DFT results

1. reaction Nb(N(CH3)2)2* → Nb(CH3NCH2)(N(CH3)2)* + H* on Si-terminated NbSi2(10-12): rev-vdW-DF2 (remark: this method puts whole depositions too far uphill) reaction energy relative to isolated adsorbed species, without coadsorbate interactions -0.10 eV
2. CH₃C(O)CHCCH adsorbate on a Sc/Si-terminated ScSi(010) slab (bulk axes c < a < b): optB88-vdW//rev-vdW-DF2 (remark: the same calculation in rev-vdW-DF2 missed its lab check; the program warned about an electronic state) formation energy E_f with respect to gaseous CH₄, H₂O and H₂ 3.70 eV
3. an isolated pair of neutral O and Ba atoms, lowest electronic state found, relative to the separate atoms: scalar-relativistic MP2 (remark: not checked against measurements) interaction energy at a separation of 0.5 Å 872.0 eV, interaction energy at a separation of 0.6 Å 499.1 eV, interaction energy at a separation of 0.7 Å 305.2 eV, interaction energy at a separation of 0.8 Å 190.0 eV, interaction energy at a separation of 0.9 Å 114.7 eV, interaction energy at a separation of 1 Å 66.66 eV
4. InGaZnO4 in P2/m, Mn on Ga's site, with its cations ordered, in its lowest form at each charge: r2SCAN (remark: not checked against measurements) relaxation volume at charge +1, Fermi level at the top of the valence band 0.9 Å3, charge-state +1 relaxation volume, Fermi level pinned to the conduction band edge 4.0 Å3
5. breaking of the Si–H bond in SiF₃-H by aqueous HF₂⁻, 3 further explicit waters, etchant at 1 mol/L, associative path: ωB97M-V/SMD//B3LYP-D4 (remark: this method missed its lab check; the change with temperature is unreliable; rough, as its top isn't a saddle) Gibbs energy of activation at 80 °C taken as the largest increase from the reactants or any preceding minimum 37.9 kJ mol⁻¹, decadic logarithm of the Eyring–Polanyi rate per bond in s⁻¹ at 80 °C with etchant at 1 mol dm⁻³ 7.3
6. wurtzite ZnO with Cd on 8.33% of the cation sites, stress-free, one quasi-random Zn44Cd4O48 cell: HSE06 (remark: not checked against measurements) piezoelectrically stiffened longitudinal sound velocity along the c axis 6.23 km/s
7. reaction [Hg(NH₃)₅]²⁺ + NH₃ ⇌ [Hg(NH₃)₆]²⁺ in aqueous solution: ωB97M-V/C-PCM//B3LYP-D4 with no outer waters (remark: the same calculation in ωB97M-V/SMD missed its lab check) log10 of the association constant at 25 °C -1.9
8. tetragonal Ca₅Pt₃ intermetallic in I4/mcm, r2SCAN structure: r²SCAN+SOC + Boltzmann transport with a constant mean free path (remark: the same calculation in r2SCAN missed its lab check) nH(295 K) from the magnitude of the mean Hall coefficient 2.58 ×10²² cm⁻³, μ_Hall/ℓ (T = 295 K, MFP ℓ in nm) 0.652 cm²/Vs
9. ZrO₂ (polar orthorhombic, No. 29) doped with Y and Nb on 12.5% and 12.5% of the cation sites respectively, stress-free, one quasi-random Zr24Y4Nb4O64 cell: HSE06 tr(ε^S)/3 (static, relative) 28.8, static k value along the long a-axis at fixed strain 22.3, ε22(0), electronic plus ionic, at fixed strain 30.5, εc at fixed strain (static, polar axis) 33.6
10. polar o-phase of ZrO₂ (Pca2₁), (011) film at -2% biaxial strain, single domain, axis 1 the long one and 3 along the polarization as counted from fluorite: r2SCAN (remark: not checked against measurements) C11 423 GPa, C22 420 GPa, C33 395 GPa, C23 141 GPa, C13 132 GPa, C12 173 GPa
11. SiF₂N(CH₃)₂ adsorbed on Si-terminated PtSi(011) (axes b < a < c): rev-vdW-DF2 closest N(ads)–Si(surf) contact 1.93 Å, closest Si(ads)–Pt(surf) contact 2.34 Å, shortest Si(adsorbate)–Si(surface) bond length 2.82 Å, r_max(C–N), adsorbate-internal bonds 1.50 Å, N-Si bond length of the adsorbed species 1.91 Å, Si-F bond length of the adsorbed species 1.61 Å
12. surface-hydroxylated (0001) α-Al₂O₃ (areal density of bridging OH = 15.3 nm⁻²), F atom (bonded to W; accepting an H bond from O; one of 5 alike) of intact adsorbed WF6, coverage 0.73 per nm²: PBEsol ΔSCF on r²SCAN+rVV10 geometries (remark: its lab check passed, but had no case like this; a bond of the surface opens; less sure, as electrons probably drifted into a level that the hole pulls down) F 1s binding energy (referenced to the vacuum level of the adsorbate-free surface, calibrated to one measured line) 689.31 eV
13. vapor-phase Co(SiH₃)(CO)₃ splitting into neutral Co(SiH₃)(CO)₂ and CO fragments: PBE0-D3(BJ)//ωB97X-D3(BJ) (remark: not checked against measurements; the double hybrid and the other functionals disagree; a ground state's spin is unsure) bond dissociation energy at 0 K 1.46 eV
14. gas-phase reaction Al(GeH3)Cl2 → AlCl2 + GeH3: PBE0-D3(BJ) R(Al-Ge_LG) in the reactant, LG = leaving group 2.444 Å, total Mayer-Wiberg bond order to the leaving ligand 0.93, relaxed force constant of the breaking bond 136 N/m, Bader fragment charge of the leaving ligand before dissociation -0.55 e, ΔE_elec for dissociation into unrelaxed fragments 288 kJ mol⁻¹
15. monoclinic hafnium zirconium oxide HfZrO₄ in Pc, N_O center, polar orthorhombic phase, Hf and Zr in alternate (001) planes, charge +2, spin 1/2, on the O site with 2 Hf and 1 Zr at a mean 2.11 Å, about C1 symmetry, nucleus: Zr with 6 O at 2.05 to 2.23 Å and 1 N at 2.22 Å, 2.22 Å from the atom with the most spin: HSE06 (remark: the isotropic part lacks core polarization) b(⁹¹Zr) (axial hf coupling, A∥ = a + 2b) -0.21 MHz
16. monolayer h-BN, reaction HfCl4 → HfCl3* + Cl* (dissociative adsorption), 1.35 nm² cell: r²SCAN+rVV10 (remark: the saddle may be that of another motion) saddle-point distance R(Hf···N) of the bond formed in the reaction 2.43 Å, saddle-point distance R(Cl···B) of the bond formed in the reaction 2.01 Å, TS bond length of the scissile Hf-Cl bond 4.32 Å
17. He + Re system (two neutral atoms in free space), lowest electronic state found: scalar-relativistic r²SCAN energy difference ΔE between the second-lowest and lowest electronic configurations found at a separation of 0.125 Å 0.03 eV, energy difference ΔE between the second-lowest and lowest electronic configurations found at a separation of 0.15 Å 0.02 eV, energy difference ΔE between the second-lowest and lowest electronic configurations found at a separation of 0.2 Å 0.12 eV, energy difference ΔE between the second-lowest and lowest electronic configurations found at a separation of 0.25 Å 0.22 eV, energy difference ΔE between the second-lowest and lowest electronic configurations found at a separation of 0.3 Å 0.27 eV, energy difference ΔE between the second-lowest and lowest electronic configurations found at a separation of 0.35 Å 0.23 eV
18. HfHCl₂⁻ formation by electron attachment to gas-phase HfH₂Cl₂ with loss of a neutral hydrogen atom: ωB97M-V//ωB97X-D3(BJ) (remark: not checked against measurements) 0 K thermochemical limit for the reaction 2.28 eV
19. Al substituting for Cu at the metastable form of the coincidence interface of Al-terminated θ-CuAl2(001) with Ta-terminated WC-type TaN(0001), one antisite atom per 1.08 nm², matched at 3:15 surface cells, rotated by 15°, TaN strained by 0.1% and -3.7%: RPBE (remark: the same calculation in r2SCAN missed its lab check; an idealized interface, with no sites tried inside the TaN; the clean interface may be only metastable; the fracture surfaces are metastable; a lower, rearranged form on a fracture surface isn't counted; the conductor would break within itself first) negative of the Rice–Wang embrittling potency for an antisite atom on the CuAl₂ fracture surface 0.51 eV
20. CNH₂ on Al-terminated gamma-TiAl(110): optB88-vdW//rev-vdW-DF2 (remark: the same calculation in rev-vdW-DF2 missed its lab check) formation energy E_f with respect to gaseous CH₄, NH₃ and H₂ 0.92 eV
21. Si(111), with one H on each top Si atom, etch step (*Si)3SiH + Cl2(g) → (*Si)3SiCl + HCl(g) (Cl2 replacing H), 1.15 nm² cell: rev-vdW-DF2//r²SCAN+rVV10 (remark: r2SCAN+rVV10 missed its lab check on barriers; a lower path may exist) intrinsic activation energy (relative to the adsorbed reactant) 0.35 eV, TS energy relative to separated reactants 0.10 eV, backward barrier from the adsorbed product state 2.81 eV, Ea,overall (largest rise from any state to a later one, incl. desorption) 0.35 eV
22. acetic acid adsorbed on amorphous HfO2 with 6.7 F per nm², coverage 0.84 per nm², reacted: split into C2H3O2 (on Hf) and H (on O), 1 O-H bond opened: RPBE-D3//r²SCAN+rVV10 (remark: not checked against measurements; one small patch, and a learned potential made the glass; the surface is metastable, as it has a lower form; other products may be lower) E_ads for reactive adsorption from the gas phase (negative if exothermic) -1.23 eV
23. gas-phase dissociation In(SiMe3)Cl2⁻ → In(SiMe3)Cl⁻ + Cl: ωB97M-V//ωB97X-D3(BJ) (remark: not checked against measurements) D(0 K) 3.59 eV
24. amorphous Ga-Zn oxide (Ga:Zn = 5:1), Ga atom (neighbours O at 1.81, 1.82, 1.83 and 1.88 Å; nearest metal Ga at 2.97 Å; 2.27 Å from the defect) at an O vacancy holding one H (charge 0; as H on metal; the missing O was bonded to 3 Ga; nearest metals Ga at 1.8 Å, Ga at 1.9 Å, Ga at 2.3 Å, Ga at 2.9 Å and Ga at 3.3 Å): r2SCAN (remark: a learned potential made the glass; this form is never the stable one in HSE06) local s spin magnetization inside the PAW sphere 0.006 electrons, spin-up minus spin-down p occupancy of the atom's PAW sphere 0.005 electrons, d-projected spin population within the atomic PAW sphere 0.001 electrons